DFT results

TiNi2Al (space group Fm-3m), (110) surface, 6.3 Å film by GGA-PBEsol => density of states within about 0.2 eV of the Fermi energy 0.632 states/eV per atom
CuO (copper oxide) (space group P4_2/mmc), substitutional N on the O site, 1 of 16 replaced by SevenNet-l3i5 (machine-learned potential) => substitution energy E_sub 2.83 eV